First-principles data

compound; symmetry; system; method; result; measured
MgSn2P2; R-3m; -; PBEsol; lowest q = 0 optical phonon frequency ν_opt (minus sign if imaginary) 75.04 cm⁻¹; -
SrRu2S6; P-31m; -; PBEsol; "lowest q = 0 optical phonon frequency ν_opt (minus sign if imaginary) -97.34 cm⁻¹; reflectivity at 589 nm 42.20 %; n(589 nm) 3.448; imaginary refractive index (589 nm) 2.020; n(193 nm) 1.962; imaginary refractive index (193 nm) 1.514"; -
Cs2PdF6; Fm-3m; -; PBEsol; "lowest q = 0 optical phonon frequency ν_opt (minus sign if imaginary) 60.13 cm⁻¹; average high-frequency dielectric constant 2.384; mean long-wavelength refractive index 1.544; signed birefringence (nε − nω) 0.000"; -
Ti2SiBiTe2; P-4m2; -; BEEF-vdW; lowest q = 0 optical phonon frequency ν_opt (minus sign if imaginary) 63.93 cm⁻¹; -
monoclinic KO3Cl; P21/m; -; PBEsol; "lowest q = 0 optical phonon frequency ν_opt (minus sign if imaginary) 52.65 cm⁻¹; average high-frequency dielectric constant 2.314; mean long-wavelength refractive index 1.521"; refractive index 1.409 (monoclinic, at 589 nm, lower of two listed indices)
C4H5N3O2; P1; at 3 GPa; HSE06+D3(BJ); lowest q = 0 optical phonon frequency ν_opt (minus sign if imaginary) 99.73 cm⁻¹; -
SrBi4O6Br2; I4/mmm; -; rVV10; lowest q = 0 optical phonon frequency ν_opt (minus sign if imaginary) 22.27 cm⁻¹; -
Cd2HgSe2Te; Cm; -; Stillinger-Weber (force field); lowest q = 0 optical phonon frequency ν_opt (minus sign if imaginary) 63.22 cm⁻¹; -